Task: estimate the PBEsol on HSE06 geometries result for a Cr interstitial adjacent to C on a lattice site (Cr$_\text{i}$–C$_\text{Si}$) in Si (charge 0, spin 2, about Cs symmetry, nucleus: C with 3 Si at 1.91 to 1.94 Å and 1 Cr at 2.08 Å, part of the defect, 2.08 Å from the atom with the most spin).
Answer: local spin population from Voronoi analysis 0.005 electrons

Q: What does HISS give for a single H2O inserted into amorphous In-Ga-Zn oxide (1:1:2 cation ratio) as an intact molecule or an OH pair (at a site beside a void where it rests at charge 0 as two hydroxyls, with O bonded to Ga at 1.86 Å, In at 2.21 Å, and O bonded to Zn at 1.96 Å, Zn at 2.11 Å, In at 2.22 Å) (remark: a learned potential made the glass; not checked against measurements, and a related check on crystals missed; one site in one model)?
A: The energy difference ΔE (two hydroxyls minus intact molecule) is -1.07 eV.

Task: estimate the LAK on r²SCAN geometries result for an In atom (bonded to 5 O; 3.14 Å from the defect) at interstitial H (charge +1; as a hydroxyl; nearest metals In at 2.7 Å, In at 2.7 Å, In at 2.8 Å, In at 3.0 Å and In at 3.1 Å) in amorphous phase of In-Ga-Zn-O with 4:1:1 cation stoichiometry (remark: such values missed their lab check, which had only other elements; a learned potential made the glass; the structure isn't a minimum in HSE06; includes a lasting rearrangement of the glass; the sign means little, as η is near 1).
Answer: ¹¹⁵In nuclear quadrupole coupling constant (C_Q) -349 MHz

Q: What does rev-vdW-DF2//r²SCAN+rVV10 give for the reaction O-H* + HfCp(NMe2)3 → O-Hf(C5H5)(NMe2)2* + HNMe2 (HfCp(NMe2)3 = (cyclopentadienyl)tris(dimethylamido)hafnium) at a full inhibitor layer of acetic acid (bound by AcOH + OH* → C2H3O2* + H2O; 3.4 per nm²) on amorphous SiO2 with 4.1 OH per nm² (1.45 nm² cell) (remark: not checked against measurements; an unconfirmed saddle; one patch of a glass that a learned potential made; the slab has a lower form)?
A: The apparent activation energy relative to the separated reactants is 0.07 eV, the transition-state energy relative to the adsorbed state is 0.77 eV and the ΔE‡ shift of the TS level by the inhibitor (inhibited − uninhibited, best site on each) is 1.53 eV.

Task: estimate the r²SCAN+rVV10 result for a bilayer of WSSe (Se-W-S from the bottom) on WSSe (S-W-Se from the bottom) in AbA AbA stacking (stacking written from the bottom layer up, anion sites capitalized) (remark: not checked against measurements).
Answer: energy relative to AbA BcB stacking 62.36 meV per unit cell and distance from the top atomic plane of the lower layer to the bottom atomic plane of the upper layer 3.882 angstrom

Task: estimate the r2SCAN meta-GGA result for O-vacancy defect near the interface of an amorphous ZrO$_{2}$ film on amorphous Al$_{2}$O$_{3}$ (a-ZrO$_{2}$ side, 4.1 Å from interface 2, site with 3 Zr nearest neighbors) (remark: one site in one model; shallow levels aren't counted; a lower structure may be missing).
Answer: equilibrium charge state for E$_{F}$ = E$_{VBM}$ of a-ZrO$_{2}$ 2 e and q at E$_{F}$ = E$_{CBM}$ of amorphous ZrO$_{2}$ 0.00 e

Task: estimate the LAK result for NiSc$_{3}$C$_{4}$ (Immm, no. 71) (r2SCAN-relaxed structure, a < b < c).
Answer: ballistic-limit conductance per cross-sectional area, current crossing the (111) plane 0.287 ×10¹⁵ S/m²

Q: What does r²SCAN ΔSCF on r²SCAN+rVV10 geometries give for an O atom (in CHO2; bonded to C; accepting an H bond from O) of reacted HCOOH (split into CHO2 (on Al) and H (on O)) on amorphous Al2O3 with 7.2 OH per nm² (coverage 0.90 per nm²) (remark: not checked against measurements; one small patch, and a learned potential made the glass; the surface is metastable, as it has a lower form; other products may be lower)?
A: The E$_{B}$(O 1s) − E$_{B}$(O 1s, O bonded to C in HCOOH gas) is -1.28 eV, the initial-state O 1s chemical shift referenced to C-bonded O in the free HCOOH molecule is 0.07 eV and the final-state contribution to the O 1s core-level shift relative to O bonded to C in gas-phase HCOOH is -1.35 eV.